MoW₃S₈ (space group Imm2, #44), +1.6% biaxial strain parallel to (010), zero out-of-plane strain / PBE+D3(BJ) / mean electron effective mass: 0.56 electron masses
cubic perovskite SrCsF₃ / DFT (PBE) / mean electron effective mass: 0.46 electron masses
4H-SiC, +1.5% (0001) biaxial strain / RPBE / mean electron effective mass: 0.35 electron masses [measured: unstrained SiC (4H, P63mc): electron mass = 0.36 m_e (conductivity)]
pseudobrookite Ti₂MgO₅, -2% (100) biaxial strain / DFT (PBEsol) (remark: doubtful) / mean electron effective mass: 1.77 electron masses
GeSi₃O₈ (space group P2/m, #10) / DFT (PBEsol) / mean electron effective mass: 0.46 electron masses
K₆S₂HCl (space group C2, #5) / PBE+D4 / mean electron effective mass: 0.69 electron masses
TaLuO₄ (space group P4̄m2, #115) / LAK (remark: doubtful) / mean electron effective mass: 0.78 electron masses
cubic SrZrO3 (space group Pm-3m) / r2SCAN meta-GGA / mean electron effective mass: 0.51 electron masses
ZrMoO5 (space group I4mm), at 4 GPa / DFT (PBEsol) (remark: doubtful) / mean electron effective mass: 0.41 electron masses
SnGeSeS₃ (space group P1, #1) / DFT (PBE) / mean electron effective mass: 0.38 electron masses
Al₅NP₂As₂ (space group R3m, #160) / r²SCAN+rVV10 / mean electron effective mass: 0.19 electron masses
WMoCaSrO₈ (space group I4̄, #82), +3% (001) biaxial strain / r2SCAN meta-GGA (remark: doubtful) / mean electron effective mass: 3.25 electron masses
GaCuSSe (space group Cc, #9), -2.4% (100) biaxial strain / RPBE / mean electron effective mass: 0.09 electron masses
cubic BAs (space group F4̄3m, #216) / WC / mean electron effective mass: 0.29 electron masses
Al₂Ge₄O₁₁ (space group P1̄, #2) / rev-vdW-DF2 / mean electron effective mass: 0.43 electron masses
ScSbSeTe₂, two-dimensional (2D) nanosheet, biaxial in-plane strain ε = +1% / r2SCAN meta-GGA / mean electron effective mass: 0.28 electron masses